DFT results

| formula | space group | theory | DOS near E_F (about ±0.2 eV) [states/eV per atom] | electron spin polarization in an energy window around E_F [%] | max. atomic spin moment m_s [μB] |
|---|---|---|---|---|---|
| Fe2Co3Pd | P4mm, tetragonal | r2SCAN+rVV10 | 0.848 | -70.97 | 3.159 |